- LiLaZnAs2 in P3m1, No. 156: DFT (r2SCAN) dNN(Zn–As) 2.50 Å, dNN(Li–As) 2.57 Å, dNN(La–As) 3.03 Å
- La2Pt4AgP3 in P-4m2, No. 115: DFT (r2SCAN) ε1 at 633 nm 8.1, dielectric loss factor ε″ at 633 nm wavelength 14